Computed values

According to PBE+D3(BJ), Bi3Sb3Se2STe6 (space group Cm) has a mixing energy relative to BiSbSeTe2 and BiSbSTe2 in the R3m structure of 2.585 meV per atom.